{"compound": "diamond cubic Si", "space_group": "Fd-3m", "system": "Au on Si's site next to interstitial Li, charge -1, spin 1/2, about C1 symmetry, nucleus: Si with 3 Si at 2.34 to 2.37 Å, 1 Au at 2.44 Å and 1 Li at 2.71 Å, with the most spin", "method": "r2SCAN on HSE06 geometries", "remark": "the isotropic part lacks core polarization", "isotropic part of the ²⁹Si hyperfine tensor [MHz]": -172, "silicon-29 dipolar hyperfine coupling constant (A∥ − A_iso)/2 [MHz]": -28.6}
{"compound": "4H-CSi", "space_group": "P63mc", "system": "Sc–Cl complex (Sc_Si–Cl_C), 4H polytype, charge +1, spin 1/2, on the quasi-cubic site of C and the quasi-cubic site of Si, about Cs symmetry, nucleus: Si with 3 C at 1.83 to 1.84 Å, 1 Cl at 2.53 Å and 2 Si at 2.60 to 2.61 Å, with the most spin", "method": "r2SCAN on HSE06 geometries", "remark": "the isotropic part lacks core polarization", "isotropic part of the ²⁹Si hyperfine tensor [MHz]": -160, "silicon-29 dipolar hyperfine coupling constant (A∥ − A_iso)/2 [MHz]": -51.6}
{"compound": "zircon-type HfO4Si", "system": "Sc-on-Hf substitution, charge +1, spin 1, about C1 symmetry, nucleus: Si with 4 O at 1.60 to 1.67 Å, 3.28 Å from the atom with the most spin", "method": "r2SCAN on HSE06 geometries", "remark": "a lower, rearranged state exists; the isotropic part lacks core polarization", "isotropic part of the ²⁹Si hyperfine tensor [MHz]": 13.3, "silicon-29 dipolar hyperfine coupling constant (A∥ − A_iso)/2 [MHz]": -0.25}
{"compound": "beta-N4Si3", "space_group": "P63/m", "system": "Ge–Ge complex (Ge_Si–Ge_Si), charge -1, spin 1/2, about C1 symmetry, nucleus: Si with 4 N at 1.65 to 1.74 Å, 3.02 Å from the atom with the most spin", "method": "r2SCAN on HSE06 geometries", "remark": "this charge is never the stable one; the isotropic part lacks core polarization", "isotropic part of the ²⁹Si hyperfine tensor [MHz]": -42.5, "silicon-29 dipolar hyperfine coupling constant (A∥ − A_iso)/2 [MHz]": -4.50}